GaAl3P2As2 [Amm2], at 6 GPa
functional: revM06
calculated bandgap energy: 3.15 eV